According to r²SCAN+rVV10//rev-vdW-DF2, cyclo[C(CH)CHCHCHCH]* → cyclo[C(C)CHCHCHCH]* + H* on Ru(0001) (remark: not checked against measurements) has an energy change of the surface reaction, each species adsorbed on its own of -0.32 eV.

According to r²SCAN+rVV10//rev-vdW-DF2, the NCHO* + O* → NCO* + OH* step on the (111) surface of Cu (remark: not checked against measurements) has an energy change of the surface reaction, each species adsorbed on its own of -1.02 eV.

According to optB88-vdW//rev-vdW-DF2, the reaction HI* → H* + I* on Al/Sc-terminated Al3Sc(111) (remark: not checked against measurements) has an energy change of the surface reaction, each species adsorbed on its own of -1.85 eV.

At the RPBE//rev-vdW-DF2 level, the reaction Mo(C6H6)(CO)3* + O* → Mo(CO)3* + cyclo[CH(O)CHCHCHCHCH]* on Mo(110) (remark: this method puts whole depositions too far uphill) shows an energy change of the surface reaction, each species adsorbed on its own of 1.48 eV.

According to RPBE//r²SCAN+rVV10, the reaction N-SiH(NMe2)2* + H → N-Si(NMe2)2* + H2 (hydrogen abstraction by a radical; following N-H* + SiH(NMe2)3 → N-SiH(NMe2)2* + HNMe2; the grafted Si is bonded to one NH of the surface) on β-Si3N4(0001) with 6.0 NH2 and 6.0 NH per nm² (1.50 nm² cell) (remark: not checked against measurements) has a reaction energy after desorption of the gaseous product, relative to the separated reactants of -0.72 eV, an energy of reaction from isolated reactants to isolated products, at the best site identified of -0.73 eV, a reaction energy ΔE, separated reactants → adsorbed products (before desorption) of -0.71 eV and an E$_{des}$ of the gaseous product of -0.01 eV.

According to optB88-vdW//r²SCAN+rVV10, the reaction [C5H7O2]* + HfCp2Me2 → Me* + [C5H7O2]Hf(C5H5)2Me* (HfCp2Me2 = bis(cyclopentadienyl)dimethylhafnium) at a full inhibitor layer of acetylacetone (enol) (bound by Hacac → C5H7O2* + ½ H2; 2.7 per nm²) on W(110) (clean surface) (A = 1.48 nm² per cell) (remark: not checked against measurements) has an E(adsorbed products) − E(separated reactants) of 0.03 eV.

According to r²SCAN+rVV10//rev-vdW-DF2, the reaction Si2H6* + Cl* → SiH3SiH2* + HCl* on Si-terminated NiSi2(111) (remark: not checked against measurements) has an energy change of the surface reaction, each species adsorbed on its own of 0.64 eV.

At the rev-vdW-DF2 level, TaNBr$_{3}$* dissociation into TaBr$_{3}$* and N* on the N-terminated ε-TaN(10$\bar{1}$1) surface (remark: this method puts whole depositions too far uphill) shows an energy change of the surface reaction, each species adsorbed on its own of 0.87 eV.

At the RPBE//r²SCAN+rVV10 level, the ligand transfer O* + Hhfac → O-H* + hfac*, which hands hfac to a top Zr atom (originally bonded to 6 O) on bare m-ZrO$_{2}$($\bar{1}$11) surface (surface area of 1.33 nm² per cell) (remark: not checked against measurements) shows a ΔE from the separated reactants to the product of -0.46 eV and a reaction energy (from the separated reactants to the product, in the surface's lowest form found) of -0.78 eV.

At the optB88-vdW//rev-vdW-DF2 level, cyclo[CCCH$_{2}$CH$_{2}$CH(O)CCHCH$_{2}$]* → CCHCH$_{2}$CCCH$_{2}$CH$_{2}$CHO* on Ir(211) (remark: not checked against measurements) shows an energy change of the surface reaction, each species adsorbed on its own of -0.64 eV.

According to rev-vdW-DF2//r²SCAN+rVV10, the etch step (*Si)2SiH2 + H(g) → (*Si)SiH3 + *Si• (H• breaking the Si-Si back bond; once the site has reacted with 1 H2) on (100)-oriented Si$_{0.5}$Ge$_{0.5}$ with a 2×1 surface whose dimer atoms each carry one H (at a site with one Si that starts bonded to H at 1.49, H at 1.49, Si at 2.35 and Si at 2.35 Å, whose 2.35 Å bond breaks, 1.22 nm² cell) (remark: not checked against measurements; one random arrangement of the alloy) has a reaction energy ΔE$_{r}$ (product relative to isolated reactants) of -1.17 eV.

According to rev-vdW-DF2, AlH$_{3}$(N(CH$_{3}$)$_{3}$)* → AlH$_{2}$(N(CH$_{3}$)$_{3}$)* + H* on Rh(111) (remark: this method puts whole depositions too far uphill) has an energy change of the surface reaction, each species adsorbed on its own of -0.10 eV.